{"formula": "GeSiCSn", "sg": "R3m", "xc": "GGA-PBE", "unit-cell parameter a [Å]": 3.770, "lattice parameter c [Å]": 18.58, "density [g/cm^3]": 5.041, "average nearest-neighbour interatomic distance [Å]": 2.114, "shortest interatomic distance d_min [Å]": 1.902}
{"formula": "Na4HgP2", "sg": "R-3m", "case": "substitutional Si on the P site, sublattice concentration 1/8", "xc": "r²SCAN", "unit-cell parameter a [Å]": 4.992, "lattice parameter c [Å]": 25.73, "mean nearest-neighbor distance dNN of the dopant site [Å]": 2.419, "volume change per atom [%]": 1.320}
{"formula": "Ba3Al2Si2", "sg": "Immm", "case": "Ge substituting for Si, 25% Ge", "xc": "GGA-PBEsol", "unit-cell parameter a [Å]": 4.265, "lattice parameter b [Å]": 5.020, "lattice parameter c [Å]": 19.83, "average nearest-neighbor distance at the 2-coordinate dopant site [Å]": 2.564, "volume change per atom [%]": 0.418}
{"formula": "ScZrCu2Si4", "sg": "P4mm", "xc": "GGA-PBE", "unit-cell parameter a [Å]": 3.732, "lattice parameter c [Å]": 8.986, "density [g/cm^3]": 4.984, "average nearest-neighbour interatomic distance [Å]": 2.553, "mean nearest-neighbour (NN) distance of scandium for a coordination number of 12 [Å]": 2.872}
{"formula": "cubic SrSi2", "xc": "r²SCAN", "unit-cell parameter a [Å]": 6.539, "density [g/cm^3]": 3.416, "average nearest-neighbour interatomic distance [Å]": 2.682, "shortest interatomic distance d_min [Å]": 2.390, "experiment": "a = 6.535 Å (SrSi2 type, cubic), density 3.35 g/cm³ (cubic)"}
{"formula": "BN", "sg": "P3m1", "case": "substitutional Si on the B site (site 1 of 2), (0001)-oriented, in-plane biaxial strain of +1%, 1 of 18 sites doped", "xc": "rev-vdW-DF2", "unit-cell parameter a [Å]": 2.536, "lattice parameter c [Å]": 6.787, "average nearest-neighbor distance at the 3-coordinate dopant site [Å]": 1.705, "volume change per atom [%]": 4.764}
{"formula": "Ta5NbC6", "sg": "P2/m", "case": "substitutional Hf on the Ta site (site 3 of 3), sublattice concentration 1/10", "xc": "GGA-PBE", "unit-cell parameter a [Å]": 5.503, "lattice parameter b [Å]": 3.176, "lattice parameter c [Å]": 7.777, "average nearest-neighbor distance at the 6-coordinate dopant site [Å]": 2.273, "volume change per atom [%]": 0.807}
{"formula": "MgGa2O4", "sg": "I41/amd", "case": "In substituting for Ga, 1 in 8", "xc": "GGA-PBE", "unit-cell parameter a [Å]": 6.039, "lattice parameter c [Å]": 8.521, "average nearest-neighbor distance at the 6-coordinate dopant site [Å]": 2.167, "volume change per atom [%]": 2.751}
{"formula": "Ge2BiSbTe5", "sg": "R3m", "xc": "r2SCAN+rVV10", "unit-cell parameter a [Å]": 4.240, "lattice parameter c [Å]": 53.98}
{"formula": "ordered NiS0.5Se0.5", "sg": "P-6m2", "xc": "GGA-PBEsol", "unit-cell parameter a [Å]": 3.524, "lattice parameter c [Å]": 5.118, "density [g/cm^3]": 6.890, "average nearest-neighbour interatomic distance [Å]": 2.391, "shortest interatomic distance d_min [Å]": 2.377}
{"formula": "BaSrRu2O6", "sg": "Amm2", "xc": "GGA-PBE", "unit-cell parameter a [Å]": 7.531, "lattice parameter b [Å]": 3.278, "lattice parameter c [Å]": 10.47}
{"formula": "Pb3S2Se", "sg": "I4/mmm", "xc": "GGA-PBEsol", "unit-cell parameter a [Å]": 4.232, "lattice parameter c [Å]": 17.87, "density [g/cm^3]": 7.933, "average nearest-neighbour interatomic distance [Å]": 2.944, "mean nearest-neighbour (NN) distance of lead for a coordination number of 6 [Å]": 2.988}
{"formula": "Ga4Al2As5Sb", "sg": "Pm", "case": "Bi substituting for Sb, 1 in 4", "xc": "GGA-PBEsol", "unit-cell parameter a [Å]": 7.054, "lattice parameter b [Å]": 4.063, "lattice parameter c [Å]": 9.978, "average nearest-neighbor distance at the 4-coordinate dopant site [Å]": 2.654, "volume change per atom [%]": 0.557}
{"formula": "ThPdSn", "sg": "F-43m", "case": "La substituting for Th, 1 in 8", "xc": "r²SCAN", "unit-cell parameter a [Å]": 6.789, "average nearest-neighbor distance at the 4-coordinate dopant site [Å]": 3.012, "volume change per atom [%]": 0.428}
{"formula": "ZrTi3O8", "sg": "P2", "case": "N substituting for O (site 3 of 4), 1 in 16", "xc": "GGA-PBEsol", "unit-cell parameter a [Å]": 4.659, "lattice parameter b [Å]": 5.560, "lattice parameter c [Å]": 4.990, "average nearest-neighbor distance at the 3-coordinate dopant site [Å]": 2.030, "volume change per atom [%]": 0.977}
{"formula": "CdCl2", "sg": "C2/m", "case": "substitutional Zn on the Cd site, sublattice concentration 1/12", "xc": "PBE+D3(BJ)", "unit-cell parameter a [Å]": 6.637, "lattice parameter b [Å]": 3.832, "lattice parameter c [Å]": 6.234, "average nearest-neighbor distance at the 6-coordinate dopant site [Å]": 2.500, "volume change per atom [%]": -1.234}
{"formula": "pyrargyrite (Ag3SbS3)", "sg": "R3c", "xc": "GGA-PBE", "unit-cell parameter a [Å]": 10.93, "lattice parameter c [Å]": 9.613, "experiment": "a = 11.06, c = 8.73 Å (pyrargyrite)"}
{"formula": "ZrTe2", "sg": "P-3m1", "case": "I substituting for Te, under +1% of biaxial strain in the (0001) plane, 12.5% I", "xc": "PBE+D3(BJ)", "unit-cell parameter a [Å]": 3.904, "lattice parameter c [Å]": 6.604, "average nearest-neighbor distance at the 3-coordinate dopant site [Å]": 2.962, "volume change per atom [%]": 1.322}
{"formula": "VTa3Si4", "sg": "Pmm2", "xc": "LDA", "unit-cell parameter a [Å]": 3.145, "lattice parameter b [Å]": 7.872, "lattice parameter c [Å]": 4.769}
{"formula": "cubic Mg3P2", "xc": "GGA-PBE", "unit-cell parameter a [Å]": 12.06, "experiment": "a = 12.03 Å (cubic, anti-Mn2O3 type)"}
{"formula": "InGaAl2O6", "sg": "R3", "case": "Sn substituting for Al (site 2 of 2), 1 in 8", "xc": "GGA-PBEsol", "unit-cell parameter a [Å]": 5.083, "lattice parameter c [Å]": 13.53, "average nearest-neighbor distance at the 6-coordinate dopant site [Å]": 2.088, "volume change per atom [%]": 3.908}
{"formula": "B8N7P", "sg": "Pm", "case": "Si substituting for B (site 6 of 8), 6.25% Si", "xc": "GGA-PBEsol", "unit-cell parameter a [Å]": 4.649, "lattice parameter b [Å]": 2.668, "lattice parameter c [Å]": 8.885, "average nearest-neighbor distance at the 4-coordinate dopant site [Å]": 1.722, "volume change per atom [%]": 3.606}
{"formula": "LaRh3B", "sg": "Pm-3m", "case": "O substituting for B, 25% O", "xc": "r²SCAN", "unit-cell parameter a [Å]": 4.269, "average nearest-neighbor distance at the 6-coordinate dopant site [Å]": 2.182, "volume change per atom [%]": 0.770}
{"formula": "ordered Zr0.75Ti0.25O2", "sg": "I-42m", "case": "substitutional Hf on the Zr site (4-fold site), sublattice concentration 1/12", "xc": "GGA-PBE", "unit-cell parameter a [Å]": 5.068, "lattice parameter c [Å]": 10.56, "average nearest-neighbor distance at the 4-coordinate dopant site [Å]": 2.054, "volume change per atom [%]": -0.094}